{"compound": "Si(100)(2×1) with two H atoms per dimer (one on each Si)", "system": "etch step (*Si)2(*SiH)SiH + NF2(g) → (*Si)2(*SiH)Si• + NHF2(g) (NF2• taking H), in-plane cell area of 1.18 nm²", "method": "transition-state theory on rev-vdW-DF2//r²SCAN+rVV10", "remark": "r2SCAN+rVV10 missed its lab check on barriers; semilocal DFT tends to lower or remove radicals' barriers", "log10 of the rate of crossing the barrier in s⁻¹ (from the gas at 1 Torr, per free site, 25 °C)": 0.0, "log10 of the rate of crossing the barrier in s⁻¹ (from the gas at 1 Torr, per free site, 250 °C)": 1.1, "log10 of the rate of crossing the barrier in s⁻¹ (from the gas at 1 Torr, per free site, 600 °C)": 1.9, "log10 of the rate constant of crossing the barrier in s⁻¹ (from the adsorbed state, 25 °C)": 8.3}